Sc3N2 (R-3m); r2SCAN meta-GGA; lowest optical phonon frequency at Γ (imaginary shown as negative) 136.5 cm^-1
H₂HgF₄ (C2/m, #12), under an applied pressure of 6 GPa; optB88-vdW; lowest optical phonon frequency at Γ (imaginary shown as negative) 116.8 cm^-1
Ti₂TaNbCu₈ (C2/m, #12), (010) plane strained biaxially by -2%; DFT (PBEsol); lowest optical phonon frequency at Γ (imaginary shown as negative) 86.09 cm^-1
AgGaSn₂ (P4/mmm, #123); optPBE-vdW; lowest optical phonon frequency at Γ (imaginary shown as negative) 35.24 cm^-1
AcSCl (F4̄3m, #216), (111) biaxial strain, ε_∥ = +1%, ε_⊥ = 0; HSE06 hybrid DFT; lowest optical phonon frequency at Γ (imaginary shown as negative) 142.6 cm^-1
MgCoGe (P4/nmm, #129), (001) plane strained biaxially by -0.75%; HISS; lowest optical phonon frequency at Γ (imaginary shown as negative) 158.7 cm^-1
WC-type TaC, under +2.25% shear between [112̄0] and [11̄00]; PET-OMat-S (machine-learned potential); lowest optical phonon frequency at Γ (imaginary shown as negative) 412.4 cm^-1
ZrAuGa₂ (P4/mmm, #123); PET-OMAD-S (machine-learned potential); lowest optical phonon frequency at Γ (imaginary shown as negative) 70.41 cm^-1